DFT results

cubic GeP (No. 225) by r2SCAN+D4 → net magnetization 0.0 μ_B/atom
rhombohedral Lu2Zn17 (No. 166) by r²SCAN → net magnetization 0.0 μ_B/atom